DFT results

In3GaAs2Sb2 in C2/m, no. 12 by PET-MAD-S 1.6 (machine-learned potential) => average volume per atom 24.5 Å³ per atom
RuPt in R-3m, (10-11) surface, 9.3 Å film by DFT-HSE06 => DOS within ~0.2 eV of EF 0.827 states/eV per atom
CuGa3AsPTe2 in I2_12_12_1, no. 24 by PET-MAD-S 1.6+D3(BJ) (machine-learned potential) => isotropic shear modulus μ (Hill approximation) 34.27 GPa, polycrystalline Young's modulus (Hill) 86.82 GPa, highest Gamma-point phonon wavenumber of the calculated cell 340.2 cm-1, excess enthalpy over a mechanical mixture of P-4m2 CuGa3As2Te2 and P-4m2 CuGa3P2Te2 1.261 meV atom⁻¹, isotropic Poisson ratio (VRH) 0.267, polycrystalline longitudinal sound velocity 4.423 km s⁻¹
Hf3ZrC2N2 (010) surface in C2/m, no. 12, t_film = 6.5 Å by DFT-PBEsol => WF 3.44 eV
hafnium molybdenum oxide (HfMo2O8) in P-3m1, no. 164, ultrathin sheet, 1L by DFT (LDA) => average electron effective mass 0.65 m0
In2Ga4Te3Se3 in Cm, no. 8 by MACE-MPA-0+D3(BJ) (machine-learned potential) => average volume per atom 28.6 Å³ per atom
YFe4Sn6 intermetallic, (001) surface slab, with a thickness of about 9 Å, orientation given in the ordered crystal's own axes by DFT-HSE06 (remark: doubtful) => WF 4.62 eV
In7GaSe5S3 in Pm, no. 6 by r2SCAN+D3(BJ) => cell parameter a 9.497 Å, lattice parameter b 3.927 Å, unit-cell edge length c 12.29 Å, D_calc 5.091 g/cm3, average nearest-neighbor distance 2.542 Å, conventional-cell β 103.8 deg
lead cadmium telluride (Pb4CdTe5) in Immm, no. 71 by DFT-PBEsol => average volume per atom 32.2 Å³ per atom
In5Te2Se2S in R3m, no. 160, point defect Cl_S, 1 out of 4 by DFT-PBEsol => DOS within ~0.4 eV of EF 0.422 states/eV per atom
Zr3Ru2NiGa3 in P-62m, (10-10) surface, 12.3 Å film by optPBE-vdW (remark: doubtful: it includes the strain energy of another functional's geometry) => surface energy γ 2.01 J m-2
zirconium iron phosphide (ZrFe4P2) in P4_2/mnm, no. 136, neutral point defect V_P, calculated in a cell of 28 atoms by DFT-r2SCAN => DOS within ~0.4 eV of EF 0.577 states/eV per atom, spin polarization P close to the Fermi level -31.64 %, cell spin magnetic moment 37.86 μB, max. atomic spin moment ms 2.737 μB
Sr2Pt3Zn4In intermetallic in C222, no. 21, point defect Cd_Zn (site 1 of 3), 1 out of 12 by BEEF-vdW => DOS within ~0.4 eV of EF 0.395 states/eV per atom
Y3PtGa3 in P-1, Zn substituting for Ga (next to 1 Ga and 3 Pt), 1 in 12 by DFT-r2SCAN => cell parameter a 4.312 Å, lattice parameter b 5.760 Å, unit-cell edge length c 13.60 Å, average distance from the dopant site to its 4 nearest neighbors 2.670 Å, change in average atomic volume -0.083 %
AlB2-type NbB2 in P6/mmm, no. 191, point defect Br_B, dopant: Br, 25% by SCAN => DOS within ~0.4 eV of EF 0.482 states/eV per atom
LuHCl, point defect C_H in a sheet, 1 out of 8 by SevenNet-0 (machine-learned potential) => energy of substitution 0.30 eV
LiCa2NSe in P4/mmm, no. 123, neutral point defect V_N, 40 atoms per supercell, pure elements as reference by DFT-r2SCAN (remark: doubtful: it includes the strain energy of another functional's geometry) => E_f 3.80 eV
MgCdS2 in Pmc21, neutral Cd interstitial, 32-atom cell by DFT-HSE06 => largest displacement magnitude among host-lattice atoms 1.091 Å
elpasolite Rb2NaNiF6 (110) surface, t_film = 5.9 Å by DFT-r2SCAN => calculated bandgap energy 1.16 eV
NbWGeSi3 in P4mm, no. 99, neutral point defect V_W, calculated in a cell of 24 atoms by DFT-r2SCAN => average outward movement of the atoms coordinating the defect site -0.027 Å, largest displacement magnitude among host-lattice atoms 0.048 Å
CaSO4 in P6_422, no. 181, point defect Ta_S, 1 out of 6 by r2SCAN+D3(BJ) => cell spin magnetic moment 1 μB, max. atomic spin moment ms 0.169 μB
Mg4Pt2InAl intermetallic in P-6m2, no. 187, (11-20) surface, t_film = 4.5 Å by HSEsol => DOS within ~0.2 eV of EF 0.544 states/eV per atom
MgNi2Cu3 intermetallic in P6/mmm, no. 191, point defect Zn_Mg, 1 out of 6 by DFT-PBEsol => DOS within ~0.4 eV of EF 0.682 states/eV per atom
Fe2PtNi6 intermetallic in C2/m, no. 12 by BEEF-vdW => net magnetic moment μ 1.07 μB/atom
Ca2Mg5Y intermetallic in I4/mmm, no. 139, neutral point defect H_i, 32 atoms per supercell, pure elements as reference by SG4 (remark: doubtful: it includes the strain energy of another functional's geometry) => E_f -0.47 eV
LaInOSe2 in P4/nmm, no. 129 by MACE-MPA-0 (machine-learned potential) => average volume per atom 23.2 Å³ per atom
Ba2P in Fd-3m, (001) surface, 16.4 Å film by DFT-PBEsol => WF 2.27 eV
Co3Al intermetallic in I4/mmm, no. 139 by DFT-HSE06 => calculated bandgap energy 0.00 eV
CsO4I in I4_1/amd, no. 141 by HSE06+BSE => electron–hole binding energy of the lowest direct excitonic state 3.243 eV, spectral position of the lowest-energy bright exciton 2.871 eV
Ti4GaC2S in P-6m2, no. 187, neutral point defect V_S, calculated in a cell of 32 atoms by DFT-PBEsol => DOS within ~0.4 eV of EF 0.378 states/eV per atom
Fe2CoNi5 intermetallic in Cmmm, no. 65 by DFT-r2SCAN => ΔEf -0.12 eV per atom
Co3PdNi3 in R3, neutral Pd-on-Co antisite, 28-atom cell by SOGGA => DOS within ~0.4 eV of EF 1.175 states/eV per atom, spin polarization P close to the Fermi level -65.73 %, cell spin magnetic moment 28.31 μB, max. atomic spin moment ms 1.769 μB